First-principles data

the Pb(111) [Fm-3m]/CaIn2P2(0001) [P6_3/mmc] interface was studied in r²SCAN+rVV10 with HSE06 band edges (remark: this method failed a lab check: a barrier's change between two metals on one substrate), where its n-type Schottky barrier equals 1.24 eV and its p-type Schottky barrier equals -0.0962 eV.

the LaGa2(0001) [P6/mmm]/LaAlO3(110) [Pm-3m] interface was studied in r²SCAN+rVV10 with HSE06 band edges (remark: this method failed a lab check: a barrier's change between two metals on one substrate), where its n-type Schottky barrier equals 0.415 eV and its p-type Schottky barrier equals 4.45 eV.

Within r²SCAN+rVV10 with HSE06 band edges, the V2AlC(0001) [P6_3/mmc]/Ca2SiO4(010) [Pnma] interface (remark: this method failed a lab check: a barrier's change between two metals on one substrate) is found to have an n-type Schottky barrier of 0.873 eV and a p-type Schottky barrier of 5.06 eV.

the Ag(110) [Fm-3m]/AgCu2PS4(010) [Pmn2_1] interface was studied in r²SCAN+rVV10 with HSE06 band edges (remark: this method failed a lab check: a barrier's change between two metals on one substrate), where its n-type Schottky barrier equals 1.18 eV and its p-type Schottky barrier equals 1.31 eV.

Within r²SCAN with HSE06 band edges, AlP(001) covered by Rh2Ge (remark: this method failed a lab check: a barrier's change between two contacts on one III–V crystal; this method failed a lab check: a barrier's change between two nitrides or other such compounds on Si or Ge) is found to have an n-type Schottky barrier of 0.828 eV and a p-type Schottky barrier of 1.43 eV.

Within r²SCAN+rVV10 with HSE06 band edges, the Mg(0001) [P6_3/mmc]/K2Te(110) [Fm-3m] interface, lattice match 3 (remark: this method failed a lab check: a barrier's change between two metals on one substrate) is found to have an n-type Schottky barrier of 0.671 eV and a p-type Schottky barrier of 2.11 eV.

Pm-3m TiTc(100) on I41/amd ScVO4(110) was studied in r²SCAN+rVV10 with HSE06 band edges (remark: this method failed a lab check: a barrier's change between two metals on one substrate), where its n-type Schottky barrier equals 0.399 eV and its p-type Schottky barrier equals 3.74 eV.

Pb(001) on SrHfO3(001) (orthorhombic perovskite structure) was studied in r²SCAN+rVV10 with HSE06 band edges, where its n-type Schottky barrier equals 2.06 eV.

Within r²SCAN+rVV10 with HSE06 band edges, the MgPd(110) [Pm-3m]/Ba2In2O5(100) [Ima2] interface (remark: this method failed a lab check: a barrier's change between two metals on one substrate) is found to have an n-type Schottky barrier of 1.08 eV and a p-type Schottky barrier of 1.10 eV.

Within r²SCAN with HSE06 band edges, Eu on BAs(001) (remark: this method failed a lab check: a barrier's change between two contacts on one III–V crystal; this method failed a lab check: a barrier's change between two nitrides or other such compounds on Si or Ge) is found to have an n-type Schottky barrier of 1.12 eV and a p-type Schottky barrier of 0.638 eV.

the Zr(0001) [P6_3/mmc]/WS2(0001) [P6_3/mmc] interface was studied in r²SCAN+rVV10 with HSE06 band edges (remark: this method failed a lab check: a barrier's change between two metals on one substrate), where its n-type Schottky barrier equals 0.657 eV and its p-type Schottky barrier equals 0.847 eV.

the Ta(100) [Im-3m]/Bi2Ti4O11(100) [C2/c] interface was studied in r²SCAN+rVV10 with HSE06 band edges (remark: this method failed a lab check: a barrier's change between two metals on one substrate), where its n-type Schottky barrier equals 0.412 eV and its p-type Schottky barrier equals 3.14 eV.

Within r²SCAN with HSE06 band edges, Sn on InAs(001) (remark: this method failed a lab check: a barrier's change between two contacts on one III–V crystal; this method failed a lab check: a barrier's change between two nitrides or other such compounds on Si or Ge) is found to have an n-type Schottky barrier of -0.759 eV and a p-type Schottky barrier of 1.01 eV.

Fm-3m Al(110) on P63/m Si3N4(10-10), fit 3 was studied in r²SCAN+rVV10 with HSE06 band edges (remark: this method failed a lab check: a barrier's change between two metals on one substrate), where its n-type Schottky barrier equals 2.65 eV and its p-type Schottky barrier equals 3.14 eV.

Al(001) on SrF2(110) (fluorite structure) was studied in r²SCAN+rVV10 with HSE06 band edges, where its n-type Schottky barrier equals 3.18 eV.

Within r²SCAN with HSE06 band edges, GaSb(100) covered by Ni2Si (remark: this method failed a lab check: a barrier's change between two contacts on one III–V crystal; this method failed a lab check: a barrier's change between two nitrides or other such compounds on Si or Ge) is found to have an n-type Schottky barrier of 0.434 eV and a p-type Schottky barrier of 0.103 eV.

P63/mmc Zr(10-11) on I4/mmm Ba2PbO4(001) was studied in r²SCAN+rVV10 with HSE06 band edges (remark: this method failed a lab check: a barrier's change between two metals on one substrate), where its n-type Schottky barrier equals -0.583 eV and its p-type Schottky barrier equals 2.99 eV.

Within r²SCAN+rVV10 with HSE06 band edges, P4/mbm V3B2(100) on Pnma BeAl2O4(100) (remark: this method failed a lab check: a barrier's change between two metals on one substrate) is found to have an n-type Schottky barrier of 3.71 eV and a p-type Schottky barrier of 4.69 eV.

the Ti2AlN(0001) [P6_3/mmc]/Ga2O3(0001) [R-3c] interface was studied in r²SCAN+rVV10 with HSE06 band edges (remark: this method failed a lab check: a barrier's change between two metals on one substrate), where its n-type Schottky barrier equals 0.160 eV and its p-type Schottky barrier equals 4.47 eV.

the Ni(110) [Fm-3m]/GeO2(100) [P4_2/mnm] interface was studied in r²SCAN+rVV10 with HSE06 band edges (remark: this method failed a lab check: a barrier's change between two metals on one substrate), where its n-type Schottky barrier equals 0.817 eV and its p-type Schottky barrier equals 2.93 eV.

Within r²SCAN with HSE06 band edges, ZnTe(110) covered by K (remark: this method failed a lab check: a barrier's change between two contacts on one III–V crystal; this method failed a lab check: a barrier's change between two nitrides or other such compounds on Si or Ge) is found to have an n-type Schottky barrier of 1.54 eV and a p-type Schottky barrier of 0.423 eV.

the NbAu2(10-10) [P6/mmm]/CaO(100) [Fm-3m] interface, lattice match 2 was studied in r²SCAN+rVV10 with HSE06 band edges (remark: this method failed a lab check: a barrier's change between two metals on one substrate), where its n-type Schottky barrier equals 1.24 eV and its p-type Schottky barrier equals 4.08 eV.

Within r²SCAN+rVV10 with HSE06 band edges, the ZrGe2(010) [Cmcm]/ZrO2(101) [P4_2/nmc] interface, lattice match 3 (remark: this method failed a lab check: a barrier's change between two metals on one substrate) is found to have an n-type Schottky barrier of 1.17 eV and a p-type Schottky barrier of 4.52 eV.

the Ir3Si4(100) [Pnma]/ZrO2(001) [P4_2/nmc] interface was studied in r²SCAN+rVV10 with HSE06 band edges (remark: this method failed a lab check: a barrier's change between two metals on one substrate), where its n-type Schottky barrier equals 0.540 eV and its p-type Schottky barrier equals 5.15 eV.